Q: What does HSE06 give for Zr₃Sr₂BaO₉ [P-3m1] (in the unit cell of BaSr₂Ti₃O₉)?
A: The calculated energy gap is 5.17 eV.

Q: What does LDA give for TiN?
A: The density of states within about 0.2 eV of the Fermi energy is 0.394 states/eV per atom and the Fermi velocity averaged over the Fermi surface is 7.451 10⁵ m/s.

Task: estimate the r2SCAN result for a sheet of Al2SeS (+1% biaxial strain in its plane).
Answer: EA 3.87 eV

Q: What does LDA give for YSc2GaN4 [P1]?
A: The electron effective mass is 0.27 m₀.